Simulation summary

Crystal & Space group & Case & Method & Result \\
\hline
InBiO$_{4}$ & Cmmm & - & r²SCAN & net magnetic moment μ 0.00 μB per atom \\
BaNd2ZnO5 & I4/mcm & - & r²SCAN & rigidity modulus 69 GPa; Young's modulus of elasticity 175 GPa \\
AuSr$_{2}$Ge$_{3}$ & C2/m & - & r²SCAN & formation energy per atom -0.72 eV/atom \\
ScYSrTe$_{4}$ & P2/m & - & HSE & computed E$_{g}$ 1.05 eV \\
MgAg5Zn4 & P4/mmm & (103) surface & r²SCAN & work function Φ 4.33 eV \\
YRhGa3Ge & Cmcm & - & r²SCAN & rigidity modulus 45 GPa; Young's modulus of elasticity 118 GPa \\
ScBiSr$_{2}$O$_{6}$ & P2$_{1}$/c & - & r²SCAN & formation energy per atom -2.68 eV/atom \\
LaRbSe$_{4}$ & P4/nbm & - & perturbation theory for the dielectric response (r2SCAN) & ε$_{∞}$ (polaron model input) 6.10 \\
GaPd$_{3}$Sc$_{2}$ & P$\bar{3}$m1 & - & G0W0@r2SCAN & hot-electron lifetime at 2 eV (G0W0) 5.5 fs; G₀W₀ IMFP for 2 eV electrons 0.93 nm; G₀W₀ IMFP for 5 eV electrons 0.5 nm; τ$_{h}$ at 2 eV (G₀W₀) 5.4 fs; hot-hole inelastic mean free path λ$_{h}$ at 2 eV from one-shot GW 2.3 nm \\
low-cristobalite GaPO$_{4}$ & - & (011) facet & r²SCAN & E$_{surf}$ 0.92 J/m2 \\
InY$_{2}$Si$_{2}$ & P4/mbm & - & optB86b-vdW & formation energy per atom -0.72 eV/atom \\
Hf$_{2}$Te$_{3}$ & R$\bar{3}$ & - & r²SCAN & theoretical density 8.74 g cm⁻³; decomposition energy ΔE$_{d}$ (compound minus competing phases) 19 meV/atom; E$_{coh}$ 4.81 eV/atom; density of states at the Fermi level 0.39 per eV per atom \\